Computed values

a photodiode's simulation (drift-diffusion, with HSE06's gap and carriers and r2SCAN's spectrum) predicts that zinc-blende GeSi in F-43m has a bandwidth-efficiency product (BEP) of 0.00 GHz and a quantum efficiency η at λ = 940 nm of 0.00 %.

r2SCAN+rVV10 gives CdMg in Pmma a bulk elastic modulus of 53 GPa.

r2SCAN+rVV10 predicts that the BeMgP4Sn2(101) surface in I-4 (remark: may be polar) has a surface energy of 1.16 J/m2.

r2SCAN+rVV10, from the optical spectrum gives Bi3N2Sr9 in P4/mmm a plasma frequency of the Drude term of 2.02 eV.

r2SCAN+D4 gives H3N in P212121 a density ρ of 1.00 g/cc and an energy above the convex hull of competing phases of -314 meV atom⁻¹. As measured, H3N (solid, P213) has a density of 816.8 kg/m³ (195.49 K, solid at triple point).

hybrid DFT (HSE06) gives Ga2Mg2S3Te2 in P-3m1 (wavelength: 1310) a refractive index n at 1310 nm from the HSE06 band structure of 2.54 and a birefringence at 1310 nm from the HSE06 band structure of 0.059.

HSE06 with spin-orbit coupling where it matters, at 300 K gives Ba2O13Tm2Zn8 in Cm (remark: without spin-orbit coupling) a density of states effective mass of holes calculated with the HSE06 hybrid functional of 2.30 mₑ.

hybrid DFT (HSE06) gives O3Sn2 in R-3 a net spin moment of 0.00 μ_B/atom.

DFT (r2SCAN) gives PdTi2W in Fm-3m a net spin moment of 0.00 μ_B/atom.

hybrid DFT (HSE06) gives Ag2HfTe4Tl2 in C222 a computed Eg of 1.70 eV.

r2SCAN with the gap of HSE06, with independent particles predicts that tetragonal MgO6Sr2W has a highest principal refractive index n_max (532 nm) of 2.10.

r2SCAN+rVV10 gives the (30-1) surface of Cu2Ga2Se3S in C2 a surface energy of 0.65 J/m2.

DFT (r2SCAN) predicts that α-ThSi2-type LaSi2 has an average volume per atom of 21.9 Å^3/atom.

DFT (r2SCAN) gives NaReO4 in I41/a a density ρ of 5.49 g/cc, an energy above the convex hull of competing phases of -191 meV atom⁻¹ and an E_coh of 5.31 eV atom⁻¹. When it is measured, the density is 5.39 g/cm³ (298 K).

the Bethe-Salpeter equation for an X-ray absorption spectrum (on r2SCAN's bands) gives BaWN3 in P21/c (remark: at one of N's 3 sites) a Bethe–Salpeter N 1s photoabsorption cross section at the lowest-energy peak of 2.28 Mb.

hybrid DFT (HSE06) gives Cr2MgSe4 in Fd-3m a highest zone-centre vibrational wavenumber from HSE06, excluding the LO shift of 296 cm⁻¹, a band strength A of the most intense infrared absorption with the HSE06 hybrid functional of 1102 km/mol per formula unit, a summed intensity of all IR-active modes per unit volume with the HSE06 hybrid functional of 10.01 km/mol per Å³, a HSE06 intensity of the strongest IR band as a share of the total IR intensity of 72 % and a position of the strongest IR peak (HSE06) of 283 cm⁻¹.